* amorphous phase of In-Ga-Zn-O with 5:1:6 cation stoichiometry, O atom (neighbours Zn at 2.01 Å (which has 4 O), In at 2.09 Å (4 O), In at 2.24 Å (5 O), In at 2.28 Å (6 O); 2.61 Å from the defect) at an O vacancy (charge 0; the missing O was bonded to 3 In and 1 Zn; nearest metals Zn at 1.6 Å, In at 2.1 Å, In at 2.3 Å, In at 2.8 Å and In at 2.9 Å): r2SCAN with a full core hole (remark: such values missed their lab check; a learned potential made the glass) shift of the onset of the O K-edge absorption (relative to the same atom without the defect) -0.39 eV, shift of the centroid of the O K-edge absorption (relative to the same atom without the defect) -0.18 eV
* amorphous Ga-Zn oxide (Ga:Zn = 5:1), O atom (neighbours Ga at 1.85 Å (which has 4 O), Ga at 1.96 Å (4 O), Zn at 2.01 Å (4 O), Ga at 2.25 Å (5 O); 3.12 Å from the defect) at an O vacancy (charge +2; the missing O was bonded to 1 Ga and 2 Zn; nearest metals Ga at 2.3 Å, Zn at 2.9 Å, Ga at 2.9 Å, Zn at 2.9 Å and Ga at 3.3 Å): r2SCAN with half a core hole (remark: such values missed their lab check; a learned potential made the glass) shift of the onset of the O K-edge absorption (relative to the same atom without the defect) -0.09 eV, shift of the centroid of the O K-edge absorption (relative to the same atom without the defect) 0.19 eV
* amorphous In-Ga-Zn oxide (In:Ga:Zn = 2:1:3), O atom (neighbours Zn at 1.87 Å (which has 3 O), In at 2.17 Å (6 O), In at 2.20 Å (5 O), In at 2.25 Å (5 O); 2.56 Å from the defect) at an O vacancy (charge +2; the missing O was bonded to 2 In, 1 Ga and 1 Zn; nearest metals In at 2.4 Å, In at 2.5 Å, Zn at 2.6 Å, Ga at 2.8 Å and Zn at 2.9 Å): r2SCAN with a full core hole (remark: such values missed their lab check; a learned potential made the glass) shift of the onset of the O K-edge absorption (relative to the same atom without the defect) 0.15 eV, shift of the centroid of the O K-edge absorption (relative to the same atom without the defect) -0.29 eV
* amorphous indium gallium oxide with an atomic In:Ga ratio of 3:1, O atom (neighbours Ga at 1.87 Å (which has 4 O), Ga at 1.92 Å (4 O), In at 2.33 Å (6 O), In at 2.34 Å (5 O); 2.58 Å from the defect) at an O vacancy (charge +2; the missing O was bonded to 2 In and 2 Ga; nearest metals Ga at 2.2 Å, Ga at 2.3 Å, In at 2.3 Å, In at 2.4 Å and Ga at 3.6 Å): r2SCAN with half a core hole (remark: such values missed their lab check; a learned potential made the glass) shift of the onset of the O K-edge absorption (relative to the same atom without the defect) -0.24 eV, shift of the centroid of the O K-edge absorption (relative to the same atom without the defect) -0.30 eV
* amorphous phase of In-Ga-Zn-O with 2:1:2 cation stoichiometry, O atom (neighbours Ga at 1.86 Å (which has 5 O), Zn at 1.89 Å (5 O), Zn at 1.90 Å (4 O); 3.94 Å from the defect) at an O vacancy (charge +2; the missing O was bonded to 3 In and 1 Zn; nearest metals Zn at 2.0 Å, In at 2.2 Å, In at 2.6 Å, Zn at 2.8 Å and In at 3.2 Å): r2SCAN with half a core hole (remark: such values missed their lab check; a learned potential made the glass) shift of the onset of the O K-edge absorption (relative to the same atom without the defect) 0.81 eV, shift of the centroid of the O K-edge absorption (relative to the same atom without the defect) 0.56 eV
* amorphous In-Ga oxide (In:Ga = 1:5), O atom (neighbours Ga at 1.75 Å (which has 4 O), Ga at 1.76 Å (4 O); 1.56 Å from the defect) at an O vacancy (charge +2; the missing O was bonded to 2 Ga; nearest metals Ga at 2.7 Å, Ga at 2.7 Å, Ga at 2.9 Å, Ga at 2.9 Å and Ga at 3.4 Å): r2SCAN with a full core hole (remark: such values missed their lab check; a learned potential made the glass; includes a lasting rearrangement of the glass) shift of the onset of the O K-edge absorption (relative to the same atom without the defect) -1.52 eV, shift of the centroid of the O K-edge absorption (relative to the same atom without the defect) -0.26 eV
* low-density a-InGaZnO4 (ρ = 5.53 g/cm³), O atom (neighbours Ga at 1.84 Å (which has 4 O), In at 2.10 Å (4 O), In at 2.14 Å (4 O); 3.48 Å from the defect) at an O vacancy (charge 0; the missing O was bonded to 3 In and 1 Zn; nearest metals In at 1.7 Å, Zn at 2.0 Å, In at 2.5 Å, In at 2.9 Å and In at 2.9 Å): r2SCAN with a full core hole (remark: such values missed their lab check; a learned potential made the glass) shift of the onset of the O K-edge absorption (relative to the same atom without the defect) -0.07 eV, shift of the centroid of the O K-edge absorption (relative to the same atom without the defect) 0.10 eV
* amorphous gallium zinc oxide with an atomic Ga:Zn ratio of 2:1, O atom (neighbours Ga at 1.90 Å (which has 4 O), Ga at 1.91 Å (4 O), Ga at 1.93 Å (4 O); 2.78 Å from the defect) at an O vacancy (charge 0; the missing O was bonded to 2 Ga and 1 Zn; nearest metals Ga at 1.7 Å, Zn at 1.7 Å, Ga at 2.4 Å, Ga at 3.2 Å and Ga at 3.5 Å): r2SCAN with a full core hole (remark: such values missed their lab check; a learned potential made the glass) shift of the onset of the O K-edge absorption (relative to the same atom without the defect) 0.01 eV, shift of the centroid of the O K-edge absorption (relative to the same atom without the defect) -0.20 eV